First-principles data

Q: What does r2SCAN+rVV10 give for substitutional N on the O site (NO) (2-fold site) in BaFe2B2O7 (space group R32, No. 155) (1 in 28) (remark: not the ground state)?
A: The net spin magnetic moment per cell is 39 Bohr magnetons and the maximum spin magnetic moment on a single atom is 3.845 Bohr magnetons.

Q: What does hybrid DFT (HSE06) give for the (110) surface of NbVMo2 (space group Fm-3m) (6.6 Å film)?
A: The density of states within about 0.2 eV of the Fermi energy is 0.929 states/eV per atom.

Q: What does r2SCAN+SOC give for a (0001)-oriented surface of Mg3Hf3Zr intermetallic (space group P6_3/m, No. 176) (4.9 Å film)?
A: The density of states within about 0.2 eV of the Fermi energy is 1.092 states/eV per atom.

Task: estimate the DFT-PBEsol result for RbTeS2 (space group P1, No. 1).
Answer: isotropic shear modulus μ (Hill approximation) 6.55 GPa, E_Hill 17.12 GPa, frequency of the highest optical mode at Γ in the computed cell 461.1 1/cm, Poisson's ratio (Voigt–Reuss–Hill average) 0.306, polycrystalline longitudinal sound velocity 2.558 km/s and aggregate shear-wave velocity VS 1.351 km/s

Q: What does DFT (r2SCAN) give for CrPt2Ni intermetallic (space group P4/mmm, No. 123)?
A: The density of states within about 0.4 eV of the Fermi energy is 0.934 states/eV per atom, the spin polarization P close to the Fermi level is 24.49 % and the maximum spin magnetic moment on a single atom is 3.072 Bohr magnetons.

Task: estimate the DFT-PBEsol result for a neutral Ni vacancy (VNi) in CoNi2Zn intermetallic (space group I4/mmm, No. 139) (32-atom cell).
Answer: density of states within about 0.4 eV of the Fermi energy 1.138 states/eV per atom, spin polarization P close to the Fermi level -59.07 %, net spin magnetic moment per cell 18.28 Bohr magnetons and maximum spin magnetic moment on a single atom 1.575 Bohr magnetons

Q: What does HSEsol give for a (11-20)-oriented surface of CoCu2 intermetallic (space group P-6m2, No. 187) (7.4 Å film)?
A: The work function φ is 4.4 eV.

Measurements on KCl (Fm-3m) find a band gap of 8.5 eV (NaCl structure, approximate value).
Q: What does hybrid DFT (HSE06) give for sylvite (KCl)?
A: The calculated widest band gap in the vicinity of the Fermi level is 6.430 eV and the calculated HOMO-LUMO gap is 6.430 eV.

Q: What does r2SCAN+rVV10 give for the neutral Co self-interstitial (Co_i) in MgCo intermetallic (space group Fd-3m, No. 227) (24-atom cell, Mg-rich) (remark: doubtful: it includes the strain energy of another functional's geometry)?
A: The ΔEf is 1.8 eV.

Q: What does DFT (r2SCAN) give for substitutional Ir on the Pt site (IrPt) in Ca2RhPt3 intermetallic (space group R-3m, No. 166) (1 in 12)?
A: The cell length a is 5.380 Å, the cell parameter along the c axis is 13.13 Å, the average nearest-neighbor distance at the 6-coordinate dopant site is 2.647 Å and the per-atom volume change ΔV/V0 is -0.287 %.

Q: What does r2SCAN+rVV10 give for CsCuF3 (cesium copper fluoride) (space group P4/mbm, No. 127)?
A: The enthalpy of formation is -2.4 eV atom⁻¹.

Task: estimate the hybrid DFT (HSE06) result for the barite-type KBF4(100) surface (4.3 Å film).
Answer: E_surf 0.1 J m-2

Task: estimate the optB88-vdW result for a sheet of Sc3CF3 (space group R-3, No. 148) (1 layer).
Answer: work function φ 3.8 eV

Task: estimate the SevenNet-l3i5 (machine-learned potential) result for a (10-10)-oriented surface of La3BiSe2 (lanthanum bismuth selenide) (space group P-3m1, No. 164) (3.8 Å film).
Answer: E_surf 0.8 J m-2

Q: What does DFT (LDA) give for Cd2TeSe (space group P-4m2)?
A: The mean atomic volume is 30 Å^3/atom.

Q: What does HISS give for a (11-20) film of HgSnBi2 intermetallic (about 9 Å thick ({110} on the underlying cubic axes))?
A: The work function φ is 4.5 eV.

Q: What does DFT (r2SCAN) give for a neutral Ti vacancy (VTi) (14-fold site) in Ti3MnPd4 intermetallic (space group P4/mmm, No. 123) (32-atom cell, from the pure elements) (remark: doubtful: it includes the strain energy of another functional's geometry)?
A: The ΔEf is 3.1 eV.

Task: estimate the hybrid DFT (HSE06) result for a neutral Nb vacancy (VNb) (site 3 of 3) in Nb7Rh intermetallic (space group R-3m, No. 166) (32-atom cell).
Answer: density of states within about 0.4 eV of the Fermi energy 0.731 states/eV per atom

Task: estimate the DFT-PBEsol result for IrGaO4 (iridium gallium oxide) (space group I4_1md, No. 109).
Answer: elastic constant C33 457.0 GPa, elastic constant C44 108.3 GPa and Poisson's ratio (Voigt–Reuss–Hill average) 0.319

Q: What does B1WC give for substitutional Tl on the K site (TlK) in KCuO (potassium copper oxide) (space group I4/mmm, No. 139) (1 in 12)?
A: The calculated widest band gap in the vicinity of the Fermi level is 2.779 eV and the calculated HOMO-LUMO gap is 2.779 eV.

Task: estimate the r2SCAN+rVV10 result for substitutional Sn on the Ga site (SnGa) in YPd8Ga4 intermetallic (space group C2/m, No. 12) (1 in 8) (remark: doubtful: it includes the strain energy of another functional's geometry).
Answer: substitutional energy 0.7 eV

Task: estimate the hybrid DFT (HSE06) result for the (001) surface of Ti8Zn (space group I4/mmm) (3.9 Å film).
Answer: ionization potential (IP) 3.7 eV

Q: What does TM give for PtSbS (space group P2_13, No. 198)?
A: The density of states within about 0.4 eV of the Fermi energy is 0.422 states/eV per atom.

Task: estimate the mTASK result for KNaSrCaBr6 (space group R3, No. 146) (remark: doubtful).
Answer: hole eff. mass (directional harmonic avg.) 1.623 m_e

Task: estimate the DFT-PBEsol result for PdGa3Sn (space group P21/m).
Answer: enthalpy of formation -0.3 eV atom⁻¹

Task: estimate the r2SCANh result for a neutral O vacancy (VO) in MgLaNO (space group Pca2_1, No. 29) (32-atom cell).
Answer: calculated widest band gap in the vicinity of the Fermi level 1.135 eV and calculated HOMO-LUMO gap 1.135 eV

Task: estimate the DFT (LDA) result for a (110)-oriented surface of MoRuAl intermetallic (space group I4mm, No. 107) (4.2 Å film) (remark: doubtful: it includes the strain energy of another functional's geometry).
Answer: E_surf 2.8 J m-2

Q: What does DFT-PBEsol give for Ti4RhAg intermetallic (space group P4/mmm, No. 123)?
A: The enthalpy of formation is -0.3 eV atom⁻¹.

Task: estimate the SOGGA result for Bi substituting for Mo (site 1 of 2) in Mo2VSnS8 (space group P3m1) (1 in 6) (remark: doubtful).
Answer: net spin magnetic moment per cell 2.271 Bohr magnetons

Q: What does r2SCAN+D3(BJ) give for substitutional Se on the S site (SeS) (site 5 of 8) in TaNb2WS8 (tantalum niobium tungsten sulfide) (space group R3m, No. 160) (1 in 24)?
A: The substitutional energy is 0.6 eV.

Task: estimate the PET-OMat-S (machine-learned potential) result for CdHg4Se3STe (space group C2221).
Answer: isotropic shear modulus μ (Hill approximation) 13.50 GPa, E_Hill 36.47 GPa, frequency of the highest optical mode at Γ in the computed cell 225.7 1/cm, formation energy referenced to the I-4m2 phases of CdHg4Se4Te and CdHg4S4Te 5.491 meV atom⁻¹, Poisson's ratio (Voigt–Reuss–Hill average) 0.351 and polycrystalline longitudinal sound velocity 2.890 km/s

Q: What does DFT-PBEsol give for TiMn2Sb (titanium manganese antimonide) (space group Fm-3m, No. 225)?
A: The cell length a is 5.995 Å.